SevenNet-0 (machine-learned potential) gives PtHgO2 in P21/c, No. 14 (remark: doubtful: it relaxed to a cell whose proportions differ from the given one's by over 8%) an average volume per atom of 16 Å³ per atom.